DFT results

r²SCAN with half a core hole predicts that an O atom (neighbours Ga at 1.84 Å (which has 4 O), Ga at 1.95 Å (3 O), Zn at 2.03 Å (4 O), Zn at 2.38 Å (5 O); 3.26 Å from the defect) at an O vacancy (charge 0; the missing O was bonded to 2 Ga and 1 Zn; nearest metals Ga at 1.5 Å, Ga at 1.5 Å, Zn at 2.3 Å, Ga at 2.9 Å and Ga at 3.3 Å) in amorphous Ga-Zn oxide (Ga:Zn = 2:1) (1 eV broadening, energy scale calibrated to ZnO's measured peak) (remark: such values missed their lab check; a learned potential made the glass) has an onset energy of the oxygen K-edge NEXAFS spectrum at the 0.25 Mb level of 532.27 eV, an intensity-weighted mean energy of the O K-edge absorption (528–548 eV) of 538.92 eV, an O K-edge XANES peak energy (peak 1 of 3) of 535.3 eV, an O K-edge absorption peak energy (2nd of 3 peaks) of 538.2 eV and an energy position of peak 3 of 3 in the O K-edge absorption spectrum of 547.0 eV.